Simulation summary

Task: estimate the r²SCAN result for Ca2VN3 (space group C2/c) (cell parameters taken from Ca2NbN3).
Answer: calculated energy band gap 0.78 eV